Computed values

## Sn2In3RhSc3 in No. 189
rev-vdW-DF2 results
density of states within about 0.2 eV of the Fermi level: 0.375 states/eV per atom